Computed values

Calculations on β-MoB2 with PBEsol+DMFT yield a largest paramagnetic-state d-shell local moment at long times of 0.085 Bohr magnetons and a largest unscreened (instantaneous) d-shell local moment of 1.721 Bohr magnetons.
Calculations on TaWSSe3 [P3m1] with v2-sregTM yield a density of electronic states g(E) within roughly 0.4 eV on either side of the Fermi level of 0.350 states/eV per atom.
With HSE06, we obtain for a film with its surfaces parallel to the (10-10) planes of Sr5Mg intermetallic (approximately 12 Å in thickness, {11-20}-oriented in the parent hexagonal frame, barium in place of the outermost strontium) a calculated Eg of 0.0 eV.
Calculations on V_Ba⁰ in BaAg2Sn3 intermetallic [No. 191] (36-atom supercell, referenced to the pure elements) with MACE-MPA-0 (machine-learned potential) yield a defect formation energy of 2.6 eV.